Within revPBE, Ba2BiPbO6 (space group C2/m) is found to have a density of electronic states g(E) within roughly 0.4 eV on either side of the Fermi level of 0.098 states/eV per atom.
SiGe7 (space group Cmm2) (under -1% of biaxial strain in the (110) plane) was studied in r2SCAN+D3(BJ), where its theoretical max. energy gap near EF equals 0.409 eV and its theoretical HOMO-LUMO energy gap ΔEHL equals 0.409 eV.
Ge2Sb2S5 (space group P-3m1) was studied in DFT (LDA), where its theoretical energy band gap equals 0.33 eV.
A neutral H interstitial defect (H(i)) in AlB3N4 (space group Pm) (32-atom cell) was studied in LAK, where its theoretical max. energy gap near EF equals 3.404 eV and its theoretical HOMO-LUMO energy gap ΔEHL equals 0.000 eV.
A neutral Al-on-Sb antisite (Al(Sb)) in AlSb (32-atom cell, Al-rich) was studied in r2SCAN+D4 (remark: doubtful: it includes the strain energy of another functional's geometry), where its E_form equals 2.30 eV.
Within MACE-MPA-0 (machine-learned potential), a neutral As-on-Ga antisite (As(Ga)) (site 5 of 5) in AlGa5PAs5 (space group Pm) (24-atom cell, from the pure elements) is found to have an E_form of 1.67 eV.
Within DFT-PBE, the (110) surface of FeCoNi2 (space group Pmmm) (8.0 Å film) is found to have a net magnetization of 1.42 μ_B/atom.
The (1 1 0) surface of ordered Sn0.5Si0.5O2 (space group C2221) (15.3 Å film) was studied in HSE06@PBE, where its VBM depth below vacuum equals 9.65 eV.
A neutral vacant N site (Va(N)) (next to 6 Zr) in Zr2HfCN2 (space group P3m1) (24-atom cell) was studied in DFT-PBEsol, where its density of electronic states g(E) within roughly 0.4 eV on either side of the Fermi level equals 0.288 states/eV per atom.
Within vdW-DF-cx, the (0 1 0) surface of ordered Hf0.5Ti0.5O2 (space group Pc) (9.4 Å film) (remark: doubtful: it includes the strain energy of another functional's geometry) is found to have a surface energy per unit area of 1.25 J/m^2.
The (0001) surface of Ru (17.2 Å film) was studied in r2SCAN+rVV10, where its surface energy per unit area equals 3.19 J/m^2.
Si substituting for N (site 2 of 2) in BN (space group P-6m2) (1 in 18) was studied in DFT (LDA), where its M_tot per cell equals 1 Bohr magnetons and its highest spin moment of any atom equals 0.684 Bohr magnetons.
A neutral vacant Pd site (Va(Pd)) in vacancy-ordered double perovskite PdCs2I6 (36-atom cell, from the pure elements) was studied in DFT-PBEsol, where its E_form equals 3.01 eV.
As measured, CsBr (Pm-3m) has an electronic permittivity of 2.78 and a refractive index of 1.669 (n infinity, electronic limit, no wavelength). B2 CsBr was studied in DFT-PBEsol, where its mean clamped-ion dielectric constant equals 3.183, its polarization-averaged long-wavelength refractive index equals 1.784 and its ne − no equals 0.000.
The (1 0 0) surface of IrK4O4 (space group I4/m) (7.8 Å film) was studied in DFT-PBEsol, where its electron affinity equals 1.44 eV.
In experiments on Ag2O (Pn-3m), the band gap is 1.2 eV. cuprite-structure Ag2O was studied in HSE06+D3(BJ)-ATM, where its theoretical lowest direct bandgap equals 1.290 eV.